First-principles data

Formula  Symmetry  System  Theory  Result
TlIn (110) surface  Imma  11.3 Å thick layer  DFT-PBE  mean NN distance 3.308 Å; film thickness t from the outermost nuclear positions 8.641 Å; closest atom–atom distance 3.232 Å
LaRhO3 (001) surface  Pnma  5.4 Å thick layer  DFT-PBEsol  mean NN distance 2.063 Å; film thickness t from the outermost nuclear positions 4.486 Å; closest atom–atom distance 1.989 Å
Al2SeS  P3m1  two-dimensional (2D) nanosheet, 1L  PBE+D3(BJ)  mean NN distance 2.384 Å; thickness between the outermost atoms 4.820 Å; lattice parameter along the a axis 3.638 Å
ZrS2  P63mc  sheet, 3 layers  PBE+D3(BJ)  mean NN distance 2.559 Å; thickness between the outermost atoms 14.54 Å; mean interlayer d-spacing 5.809 Å
Cr4O4BrCl3  -  sheet  DFT-PBEsol  mean NN distance 2.090 Å; thickness between the outermost atoms 5.208 Å; lattice parameter along the a axis 6.363 Å; length of lattice vector b 7.665 Å; mean bond length at the Br site for 2-fold coordination 2.450 Å; mean bond length at the Cl site for 2-fold coordination 2.306 Å
AgCu (11-20) surface  R-3m  6.9 Å thick layer  DFT (r2SCAN)  mean NN distance 2.590 Å; film thickness t from the outermost nuclear positions 5.634 Å; closest atom–atom distance 2.457 Å
SnPtS4 (110) surface  Imma  7.6 Å thick layer  DFT-PBEsol  mean NN distance 2.361 Å; film thickness t from the outermost nuclear positions 5.800 Å; closest atom–atom distance 2.280 Å
HgZnBiBr (11-20) surface  P3m1  9.4 Å thick layer  DFT-PBE  mean NN distance 2.693 Å; film thickness t from the outermost nuclear positions 8.150 Å; closest atom–atom distance 2.646 Å